Calculated properties

Formula  System  Theory  Remark  Bader charge of the attacked In [e]  Bader charge of the leaving O [e]  Bader charge of the molecule's F [e]  Bader charge of the transferred H [e]
non-crystalline In₂O₃  reaction In-O + HF → In-F + H-O of one molecule with one In-O bond, at one 2.18 Å bond picked as typical, with the attacked In bonded to 6 O, and the leaving O to 4 In at angles of 102°, 104° and 128° to the bond, in the product  r2SCAN+rVV10  a learned potential made the glass; other bonds change too; the molecule falls apart with no barrier  1.92  -1.30  -0.81  0.64